We ran PBEsol on the neutral O interstitial in Cu₂Rh₃Y (P6/mmm) (36 atoms per supercell, pure elements as reference) and found that its formation energy is -1.96 eV.
When a Cd-on-Al substitution (site 3 of 3) in Al₄AgAu₃Sr₂ (C222) (sublattice concentration 1/12) is calculated with optB88-vdW, the density of states within about 0.4 eV of the Fermi level is 0.476 states/eV per atom.
When Zr4CuGa (P4/mcc) is calculated with MACE-MPA-0 (machine-learned potential), the bulk modulus is 94 GPa.
We ran HSE06 on the (100) surface plane of AlGaIn₂Te₄ (I-42m) (8.3 Å thick) and found that its theoretical smallest direct gap is 1.059 eV.
We ran PBEsol on Cs2NaLaBr4Cl2 (I4/mmm) (remark: doubtful) and found that its electron effective mass is 1.70 electron masses.
We ran PBEsol on neutral antisite Te on the As sublattice in CrAsTe (P2₁3) (24-atom host supercell) and found that its net spin moment of the cell is 23 μB and its largest spin moment on one atom is 2.879 μB.
When the (001) surface plane of Cu₄Y (I4/mmm) (4.4 Å thick) is calculated with HISS, the work function is 3.18 eV.
When SnCuAg₂Se₄ (I-42m) is calculated with PBEsol, the volume is 24.7 Å³ per atom.
We ran r²SCAN on an O-on-N substitution (site 4 of 4) in Nb₂TaN₃ (P-3m1) (sublattice concentration 1/24) and found that its substitution energy is -0.92 eV.
When the (100) surface of InAl4As3Sb2 (C2) (4.7 Å film) is calculated with HSE06, the mean distance to the nearest neighbour is 2.667 Å, the distance between the film's outermost nuclei is 4.027 Å and the shortest distance between two atoms is 2.604 Å.
We ran TM on AuYSi (P31m) and found that its density of states within about 0.4 eV of the Fermi level is 0.216 states/eV per atom.
We ran r²SCAN on a Te-on-Se substitution (site 1 of 3) in Cu₃SbSe₄ (Pmn2₁) (sublattice concentration 1/16) and found that its density of states within about 0.4 eV of the Fermi level is 0.352 states/eV per atom.